alpha-quartz GeO2 (P3121) was studied in PBE (remark: doubtful), where its total energy with respect to the Pbcn structure equals -39.35 meV atom⁻¹.